{"compound": "Ge₄SeS₃", "space_group": "P1̄, #2", "system": "substitutional yttrium impurity at the germanium site, an ordered alloy, on the 2i site with 3 S neighbours at a mean 2.44 Å", "method": "r2SCAN+rVV10", "distance from the Y atom to its nearest neighbour, S (charge +1) [Å]": 2.75, "displacement of the Y atom from the lattice site (charge +1) [Å]": 0.48}